Formula  Space group  Case  Functional  Remark  Result
rhodium aluminide  No. 221  Sn on the Al site, rich limits set by the pure elements or spontaneous vacancies, ignoring other compounds  RPBE on r2SCAN geometries  not checked against measurements  solution energy (Rh-rich, Sn from bulk Sn) 0.35 eV; solution energy (Al-rich, Sn from bulk Sn) 1.94 eV
Ni interstitial in a-TiO₂  -  charge +3, Fermi level at mid-gap, mean over cells' lowest sites  r2SCAN+rVV10 on r2SCAN geometries  not checked against measurements; a learned potential made the glass  solution energy (against bulk Ni) -1.08 eV; solution energy (against a free Ni atom) -5.93 eV
gold  No. 225  La at a substitutional site  RPBE on r2SCAN geometries  not checked against measurements  solution energy (against bulk La) -1.80 eV
dinickel silicide  No. 62  Al on the Ni site, the lowest of the inequivalent sites, rich limits set by the pure elements or spontaneous vacancies, ignoring other compounds  PBEsol on r2SCAN geometries  not checked against measurements  solution energy (Ni-rich, Al from bulk Al) 0.85 eV; solution energy (Si-rich, Al from bulk Al) -0.09 eV
iridium oxide  No. 136  interstitial N atom, most stable site, N takes a site of O and pushes that atom out, N next to 1 O, host O displaced off the lattice sites, N taken from NH3 with release of H2  PBEsol on rescaled r2SCAN geometries  not checked against measurements  solution energy (without zero-point energy) 4.88 eV; solution energy (with zero-point energy from r2SCAN) 4.51 eV
Mg interstitial defect in hydrogenated a-C with 36 at.% H  -  charge 0, mean over cells' lowest sites  HSE06 on r2SCAN geometries  not checked against measurements; the glass is a bond-switching model; the glass settled further in some cells  solution energy (against a free Mg atom) -0.15 eV
Y interstitial in a-Ta₇₅Si₂₅  -  relaxed from the largest voids, mean over sites  PBEsol on r2SCAN geometries  not checked against measurements; a learned potential made the glass  solution energy (against bulk Y) 2.79 eV
interstitial Pt in organosilicate glass (SiCOH) with CH₂ making up a quarter of the inter-silicon bridges  -  charge +1, Fermi level at mid-gap, mean over cells' lowest sites  PBEsol on r2SCAN geometries  not checked against measurements; the glass is a bond-switching model  solution energy (against bulk Pt) 4.40 eV; solution energy (against a free Pt atom) -2.01 eV
Nb₄N₃  No. 139  interstitial Li atom  PBEsol on r2SCAN geometries  not checked against measurements  solution energy (against bulk Li) 3.22 eV
HfAl₂O₅ in the amorphous state  -  one H2 molecule, at one cell's lowest site, centred 2.3 Å from the nearest atom of the undisturbed glass, closest contact H to O 2.27 Å  r2SCAN on r2SCAN+rVV10 geometries  not checked against measurements; a learned potential made the glass; for the intact gas, which may also react with the glass  solution energy (from the free gas, negative if bound) 0.36 eV
Ge interstitial in amorphous SiOCN with an H content of 11%  -  charge +1, Fermi level at mid-gap, mean over cells' lowest sites  PBEsol on r2SCAN geometries  not checked against measurements; the glass is a bond-switching model  solution energy (against bulk Ge) 2.67 eV; solution energy (against a free Ge atom) -1.48 eV
zirconium disilicide  No. 63  W on the Zr site  PBEsol on r2SCAN geometries  not checked against measurements  solution energy (against bulk W and bulk Zr) 2.74 eV
TiAl3  I4/mmm  Y on Ti's site, rich limits set by the pure elements or spontaneous vacancies, ignoring other compounds  optB86b-vdW on r2SCAN geometries  not checked against measurements  solution energy (Ti-rich, Y from bulk Y) 0.94 eV; solution energy (Al-rich, Y from bulk Y) -0.67 eV
tantalum disilicide  No. 180  interstitial Cl atom, most stable site, Cl next to 6 Si and 2 Ta, host Si displaced off the lattice sites, Cl taken from HCl with release of H2  r2SCAN  not checked against measurements  solution energy (without zero-point energy) 7.66 eV; solution energy (with zero-point energy) 7.66 eV
MoN  Pnma  Ta on Mo's site, rich limits set by the pure elements or spontaneous vacancies, ignoring other compounds  r2SCAN  not checked against measurements; the perfect host can distort, which makes this less sure  solution energy (Mo-rich, Ta from bulk Ta) -1.17 eV; solution energy (N-rich, Ta from bulk Ta) -2.20 eV
molybdenum monocarbide  No. 187  interstitial Fe atom  optB86b-vdW on r2SCAN geometries  not checked against measurements  solution energy (against bulk Fe) 5.42 eV